Computed values

With SG4, we obtain for the tantalum boride Ta3B2 [P4/mbm] (-3% biaxial strain in the (110) plane) a density of electronic states g(E) within roughly 0.2 eV on either side of the Fermi level of 0.270 states/eV per atom, a strain energy of 41.70 meV per atom and a mean in-plane stress σ_∥ (positive = tensile) of -18.87 GPa.

Calculations on W2Co3Ag3 [Amm2] (at 5 GPa) with PBEsol yield an atomic volume of 13.7 A^3/atom.

With BLYP, we obtain for ZrRhAgSn intermetallic [F-43m] an atomic volume of 19.5 A^3/atom.

Calculations on the cesium copper carbide CsCuC2 [P42/mmc] with WC yield a computed VBM–CBM gap of 1.67 eV.